OH-terminated amorphous HfO2 (6.7 OH nm⁻²), reaction [C6H6N]* + Hf(OiPr)4 → OiPr* + [C6H6N]Hf(OiPr)3 (Hf(OiPr)4 = tetraisopropoxohafnium) at a full inhibitor layer of aniline (bound by aniline + OH* → C6H6N* + H2O; 4.2 per nm²), supercell area 1.19 nm², p_gas = 10 Pa; transition-state theory on ωB97M-V//r²SCAN+rVV10 (remark: not checked against measurements; crowded by its periodic images; from a constrained structure, not a true saddle; one patch of a glass that a learned potential made; the separated products may be too high; with estimated vibrations); log10 of the net rate per site in s⁻¹, ignoring competing reactions (150 °C): -6.9; log10 of the net rate per site in s⁻¹, ignoring competing reactions (250 °C): -6.6; log10 of the net rate per site in s⁻¹, ignoring competing reactions (350 °C): -6.3